First-principles data

When cubic CuI(100) on CuCrO2(1-102) is calculated with r2SCAN+rVV10 with HSE06 band edges, the valence offset (film less substrate) is 1.16 eV and the conduction offset (film less substrate) is 0.455 eV.

When AlV3O9 (aluminum vanadium oxide) (C2/c) is calculated with r2SCAN, the work of adhesion to Au(111) by r2SCAN is 0.29 J/m², the energy of the interface with Au(111) by r2SCAN is 1.17 J/m² and the wetting ratio with Au(111) by r2SCAN is 0.17.

We ran HSE06 + SOC on a Ge0.75Si0.25/Ge0.40625Si0.59375 heterostructure, strained to Ge0.75Si0.25 (001) and found that its electron barrier from the first layer into the second is -0.355 eV, its hole barrier from the first layer into the second is 0.203 eV, its calculated first layer's gap is 0.925 eV and its calculated second layer's gap is 0.772 eV.

When SnO monolayer on a Nb2CS2 electrode is calculated with r2SCAN+rVV10 with HSE06 band edges (remark: this method failed a lab check: a barrier's change between two contacts, against spectra), the electron barrier is 3.05 eV and the hole barrier is 0.937 eV.